{"formula": "ordered In0.25Al0.75P(010) surface", "sg": "Cm, No. 8", "case": "5.9-Å-thick slab", "xc": "DFT (LDA)", "CBM depth below vacuum [eV]": 4.61}
{"formula": "In-Ga-Sn compound In8GaSn6", "sg": "R-3, No. 148", "case": "(10-11) slab, 13.6-Å-thick slab", "xc": "PET-OMAD-S (machine-learned potential)", "γ_surf [J/m2]": 0.40}
{"formula": "Mo-Pd compound MoPd7", "sg": "Fmmm, No. 69", "case": "substitutional copper on the palladium site (next to 2 Mo and 10 Pd), substituted fraction x = 1/28", "xc": "DFT-PBEsol", "remark": "doubtful: it relaxed to a cell whose proportions differ from the given one's by over 8%", "electronic density of states near the Fermi level (within about 0.4 eV) [states/eV per atom]": 0.972}
{"formula": "V-Pt-Ga compound V6PtGa", "sg": "Pm-3, No. 200", "case": "neutral vacant gallium site, 32-atom cell, chemical potentials of the pure elements", "xc": "MS-PBEl", "remark": "doubtful: it includes the strain energy of another functional's geometry", "E_form [eV]": 4.08}